Computed values

## AuAl2 (space group Fm-3m), dissolved Mo, rich limits from the elemental reference phases or the onset of spontaneous vacancy formation, neglecting secondary compound phases
optB86b-vdW on r2SCAN geometries results
remark: the same calculation in r2SCAN missed its lab check; a moment differs between the k-meshes; may not be converged with the cell's size; this route is in doubt
equilibrium activation energy Q for diffusion via Al vacancies in the Au-rich limit, measured from its lowest-energy site: 2.19 eV
equilibrium activation energy Q for diffusion via Al vacancies in the Al-rich limit, measured from its lowest-energy site: 4.00 eV

## PtAl2 (space group Fm-3m), dissolved K, rich limits from the elemental reference phases or the onset of spontaneous vacancy formation, neglecting secondary compound phases
optB86b-vdW on r2SCAN geometries results
remark: the same calculation in r2SCAN missed its lab check; this route is in doubt
equilibrium activation energy Q for diffusion via Al vacancies in the Pt-rich limit, measured from its lowest-energy site: 1.23 eV
equilibrium activation energy Q for diffusion via Al vacancies in the Al-rich limit, measured from its lowest-energy site: 3.23 eV

## NbAl3 (space group I4/mmm), dissolved Zr, rich limits from the elemental reference phases or the onset of spontaneous vacancy formation, neglecting secondary compound phases
RPBE on r2SCAN geometries results
remark: the same calculation in r2SCAN missed its lab check
equilibrium activation energy Q for diffusion via Al vacancies in the Nb-rich limit, measured from its lowest-energy site: 2.92 eV
equilibrium activation energy Q for diffusion via Al vacancies in the Al-rich limit, measured from its lowest-energy site: 5.71 eV

## Ru2Al3 (space group I4/mmm), dissolved W, rich limits from the elemental reference phases or the onset of spontaneous vacancy formation, neglecting secondary compound phases
PBEsol on r2SCAN geometries results
remark: the same calculation in r2SCAN missed its lab check
equilibrium activation energy Q for diffusion via Al vacancies in the Ru-rich limit, measured from its lowest-energy site: 3.36 eV
equilibrium activation energy Q for diffusion via Al vacancies in the Al-rich limit, measured from its lowest-energy site: 4.73 eV

## Al3Sc (space group Pm-3m), dissolved Y, rich limits set by the pure elements or spontaneous vacancies, ignoring other compounds
r2SCAN results
remark: this method missed its lab check; this route is in doubt
equilibrium activation energy Q for diffusion via Al vacancies in the Al-rich limit, measured from its lowest-energy site: 6.04 eV
equilibrium activation energy Q for diffusion via Al vacancies in the Sc-rich limit, measured from its lowest-energy site: 2.76 eV